Calculated properties

With DFT (r2SCAN), we obtain for Zr₂AlN MAX phase a crystallographic density Dx of 5.65 g/cm3, a decomposition energy (negative if stable) of 57 meV atom⁻¹, a cohesive energy of 6.14 eV/atom and a density of states at the Fermi level of 0.37 per eV per atom.